InS (Pnnm) was studied in DFT-HSE06, where its ΔEf equals -0.62 eV/atom. In experiments on it, the formation enthalpy is -138.1 kJ/mol (298.15 K).
orthorhombic AgBiNa2 (Cmcm) (temperature: 600, bands: hse06, carriers: electrons, doping: 19) was studied in derived from AMSET without the carriers' screening of phonons (r2SCAN's bands fitted to HSE06's, with spin-orbit coupling), and from the phonons' Boltzmann equation (r2SCAN+rVV10), where its peak n-type ZT at 600 K with the lattice thermal conductivity scaled from 300 K equals 0.77.
Within r2SCAN+rVV10, rhombohedral Ca2SeTe (R-3m) is found to have a calculated VBM–CBM gap of 1.87 eV.
trigonal AgB3Mg2 (P-3m1) was studied in phonons alone in r2SCAN, at 300 K, where its electron MFP at room temperature from r²SCAN equals 16.3 nm.
orthorhombic CdN2Ti (Pna2_1) was studied in DFT-r2SCAN, where its net spin moment equals 0.00 Bohr magnetons per atom.
Within DFT-r2SCAN, rhombohedral BaNbO6RbTi (R3m) is found to have a net spin moment of 0.00 Bohr magnetons per atom.
Within G0W0@r2SCAN, cubic CaF8In3 (Pm-3m) is found to have a G0W0/r2SCAN relative band narrowing at EF of 4 %, an occupied quasiparticle bandwidth from one-shot GW on r2SCAN of 2.79 eV and a quasiparticle renormalization factor Z at EF from G₀W₀ on top of r²SCAN of 0.54.
tetragonal F9Pb3Sb (P4/nmm) was studied in r2SCAN+rVV10, where its mass per unit volume equals 7.31 g/cm³, its energy relative to competing phases equals 25 meV atom⁻¹ and its E_coh per atom equals 4.10 eV/atom.